First-principles data

1. CsRbMg2As2 (#99), on the lattice of CsRbMg2P2: rSCAN calculated Eg 1.8 eV
2. WHfMo2S8 (P-6m2): DFT (r2SCAN) electronic density of states near the Fermi level (within about 0.4 eV) 0.102 states/eV per atom
3. CsKBrI (#160), +1% uniaxial strain along [0001]: SCAN+rVV10 volume 45 Å³/atom
4. Mo2Ru3 (#139): r2SCAN+SOC electronic density of states near the Fermi level (within about 0.2 eV) 1.109 states/eV per atom
5. Cu3AsSe3S (#160), at 1 GPa: DFT (PBEsol) electronic density of states near the Fermi level (within about 0.2 eV) 0.388 states/eV per atom
6. Ta4NiIr7 (#12), -2% biaxial strain in the (001) plane: PET-OMat-S (machine-learned potential) (remark: without LO-TO splitting) maximum zone-center phonon frequency (no LO-TO splitting) 216 cm-1
7. HgAlTlSnBr4 (Cm): r2SCAN+D3(BJ) formation energy from the elements -0.7 eV atom⁻¹
8. Zr2Co (I4/mmm), on the lattice of Ti2Co: hybrid DFT (HSE06) lowest q = 0 optical phonon frequency ν_opt (minus sign if imaginary) 181.9 cm-1